DFT results

* tetragonal Ti<sub>2</sub>Si<sub>2</sub>AsSe in P4mm: DFT (r2SCAN) ħω_p 3.61 eV, Fermi velocity v<sub>F</sub> (rms) 4.81 ×10⁵ m/s, ρ·λ 20.2 ×10⁻¹⁶ Ω m², min. plasma freq. 1.90 eV, max. plasma freq. 4.21 eV, best-axis ρλ 15.3 ×10⁻¹⁶ Ω m²
* cubic CoMnTe in F-43m: DFT (r2SCAN) density of states at the Fermi energy including spin-orbit interaction 0.42 per eV per atom
* rhombohedral YZrPSe in R3m: DFT (r2SCAN) ε<sub>2</sub>^inter(3 eV) 6.1, ε<sub>2</sub>^inter(5 eV) 9.5
* orthorhombic Ba<sub>2</sub>RhCu in Amm2: DFT (r2SCAN) per-atom electron population of the occupied Ba(5p) states 6.0, DOS-weighted average of E − E<sub>F</sub> over occupied Ba 5p states -13.99 eV, per-atom electron population of the occupied Rh(4d) states 9.0, DOS-weighted average of E − E<sub>F</sub> over occupied Rh 4d states -1.65 eV, per-atom electron population of the occupied Cu(3d) states 9.8, DOS-weighted average of E − E<sub>F</sub> over occupied Cu 3d states -2.86 eV